- gaseous CoHCl2I: r²SCAN-D4//ωB97X-D3(BJ) (remark: spin-contaminated; a species has a lower, rearranged form) energy of the quartet relative to the doublet 8.6 kJ/mol